{"compound": "triclinic C12H10N10Zn", "space_group": "P-1, triclinic", "method": "DFT-HSE06", "calculated electronic band gap [eV]": 4.32}
{"compound": "orthorhombic Sc5As2S", "space_group": "Pnma, orthorhombic", "method": "DFT-r2SCAN", "Sc 3d PDOS per atom integrated over occupied states": 2.0, "normalized first moment of the occupied Sc 3d projected density of states about EF [eV]": -1.99, "As 4s PDOS per atom integrated over occupied states": 1.6, "normalized first moment of the occupied As 4s projected density of states about EF [eV]": -11.72, "As 4p PDOS per atom integrated over occupied states": 4.1, "normalized first moment of the occupied As 4p projected density of states about EF [eV]": -3.69}